DFT results

HSE06 gives the (110) surface plane of TaPdZn2 (P4/mmm) (thickness t = 6.1 Å) a calculated VBM–CBM gap of 0.00 eV.